DFT results

orthorhombic Ga4BPAs4 [No. 44], ε_biax = +2% in the (100) plane
functional: PBE0
theoretical band gap: 1.63 eV